We ran r²SCAN on tetragonal ScTc$_{4}$Ge$_{2}$ (P4$_{2}$/mnm) and found that its net magnetic moment μ is 0.00 Bohr magnetons per atom.
When KAlO2 (I-42d) is calculated with r²SCAN, the net magnetic moment μ is 0.00 Bohr magnetons per atom.